* CoCu2 (I4/mmm), (110) surface, 3.5 Å film: GGA-PBEsol near-Fermi-level density of states (DOS, window half-width ≈ 0.2 eV) 0.725 states/eV per atom, spin polarization around the Fermi energy -52.07 %, maximum site-projected spin moment 1.770 μB
* eta-AuSn4(001) surface (Ccce), film 9.8 angstroms in thickness: GGA-PBE (remark: doubtful) near-Fermi-level density of states (DOS, window half-width ≈ 0.2 eV) 0.469 states/eV per atom
* FeNi(11-20) surface (R-3m), film 6.3 angstroms in thickness: GGA-PBE near-Fermi-level density of states (DOS, window half-width ≈ 0.2 eV) 1.063 states/eV per atom, spin polarization around the Fermi energy -66.49 %, maximum site-projected spin moment 2.975 μB
* MoOS (P4/nmm), sheet, 1 layer: LDA near-Fermi-level density of states (DOS, window half-width ≈ 0.2 eV) 0.493 states/eV per atom
* CoCuMoNi(100) surface (I-4m2), film 7.2 angstroms in thickness: GGA-PBE near-Fermi-level density of states (DOS, window half-width ≈ 0.2 eV) 1.042 states/eV per atom
* L12 Fe3Pt(111) surface (Pm-3m), film 4.3 angstroms in thickness: r²SCAN near-Fermi-level density of states (DOS, window half-width ≈ 0.2 eV) 0.872 states/eV per atom, spin polarization around the Fermi energy -70.25 %, maximum site-projected spin moment 3.188 μB
* B2 IrAl (Pm-3m), (110) surface, 12.7 Å film: PW91 near-Fermi-level density of states (DOS, window half-width ≈ 0.2 eV) 0.279 states/eV per atom
* BiNa (P4/mmm): GGA-PBEsol near-Fermi-level density of states (DOS, window half-width ≈ 0.2 eV) 0.362 states/eV per atom, average v_F 10.69 10⁵ m/s
* SSeTi (P3m1), 2D sheet, 3 layers thick: LDA near-Fermi-level density of states (DOS, window half-width ≈ 0.2 eV) 0.251 states/eV per atom
* C2NbTi (P4/mmm): WC near-Fermi-level density of states (DOS, window half-width ≈ 0.2 eV) 0.319 states/eV per atom, average v_F 6.416 10⁵ m/s
* MoN2Ti(11-20) surface (P-6m2), film 8.5 angstroms in thickness: GGA-PBEsol near-Fermi-level density of states (DOS, window half-width ≈ 0.2 eV) 0.526 states/eV per atom
* CoNi2Si6(100) surface (I4/mmm), film 7.6 angstroms in thickness: r²SCAN near-Fermi-level density of states (DOS, window half-width ≈ 0.2 eV) 0.248 states/eV per atom
* Hg2STe (R3m): GGA-PBE near-Fermi-level density of states (DOS, window half-width ≈ 0.2 eV) 0.080 states/eV per atom
* Pt2Si2Th(100) surface (P4/nmm), film 8.5 angstroms in thickness: r²SCAN near-Fermi-level density of states (DOS, window half-width ≈ 0.2 eV) 0.539 states/eV per atom
* AlSe4V (P2/m), 2D sheet, 2 layers thick: LDA (remark: doubtful) near-Fermi-level density of states (DOS, window half-width ≈ 0.2 eV) 0.392 states/eV per atom
* orthorhombic silver(II) fluoride, 2D sheet, 2 layers thick: r2SCAN+rVV10 near-Fermi-level density of states (DOS, window half-width ≈ 0.2 eV) 0.516 states/eV per atom
* rock-salt silicon carbide(001) surface, film 16.2 angstroms in thickness: PBE+D3 near-Fermi-level density of states (DOS, window half-width ≈ 0.2 eV) 0.226 states/eV per atom
* PtSi2Zr (Pmn21): GGA-PBEsol near-Fermi-level density of states (DOS, window half-width ≈ 0.2 eV) 0.273 states/eV per atom
* SnBi (I-4m2), (100) surface, 12.4 Å film: GGA-PBE near-Fermi-level density of states (DOS, window half-width ≈ 0.2 eV) 0.519 states/eV per atom
* FeNiAs4 (R-3m), (11-20) surface, 6.1 Å film: RPBE (remark: doubtful) near-Fermi-level density of states (DOS, window half-width ≈ 0.2 eV) 0.613 states/eV per atom
* CNNb2(10-10) surface (R-3m), film 4.5 angstroms in thickness: GGA-PBEsol near-Fermi-level density of states (DOS, window half-width ≈ 0.2 eV) 0.645 states/eV per atom
* HfNbS4 (P2/m), 2D sheet, 1 layer thick: LDA (remark: doubtful) near-Fermi-level density of states (DOS, window half-width ≈ 0.2 eV) 0.412 states/eV per atom
* Ni3Sn4(001) surface (C2/m), film 5.1 angstroms in thickness: PW91 near-Fermi-level density of states (DOS, window half-width ≈ 0.2 eV) 0.821 states/eV per atom
* Hf2CO (R-3m), (10-10) surface, 5.6 Å film: GGA-PBE near-Fermi-level density of states (DOS, window half-width ≈ 0.2 eV) 0.495 states/eV per atom
* Ge2NiPd(010) surface (P21/m), film 7.1 angstroms in thickness: GGA-PBE near-Fermi-level density of states (DOS, window half-width ≈ 0.2 eV) 0.494 states/eV per atom
* Heusler Ag2InLi(110) surface, film 9.4 angstroms in thickness: GGA-PBEsol near-Fermi-level density of states (DOS, window half-width ≈ 0.2 eV) 0.333 states/eV per atom
* PdSi (P213), (001) surface, 9.8 Å film: WC near-Fermi-level density of states (DOS, window half-width ≈ 0.2 eV) 0.366 states/eV per atom
* MgSnN2 (magnesium tin nitride) (P-6m2): LDA (remark: doubtful) near-Fermi-level density of states (DOS, window half-width ≈ 0.2 eV) 0.057 states/eV per atom
* Cu2Sb, (001) film, about 12 Å thick, with Sn for the outermost Sb: optB88-vdW near-Fermi-level density of states (DOS, window half-width ≈ 0.2 eV) 0.355 states/eV per atom
* AsMnPt (F-43m): GGA-PBEsol near-Fermi-level density of states (DOS, window half-width ≈ 0.2 eV) 0.271 states/eV per atom, average v_F 6.292 10⁵ m/s, spin polarization around the Fermi energy 87.39 %, maximum site-projected spin moment 3.689 μB
* monoclinic Cr3Se4 (C2/m), (001) surface, 11.4 Å film: GGA-PBE near-Fermi-level density of states (DOS, window half-width ≈ 0.2 eV) 0.404 states/eV per atom, spin polarization around the Fermi energy 87.83 %, maximum site-projected spin moment 3.135 μB
* NiSi2 (Fm-3m), (110) surface, 5.8 Å film: r²SCAN near-Fermi-level density of states (DOS, window half-width ≈ 0.2 eV) 0.437 states/eV per atom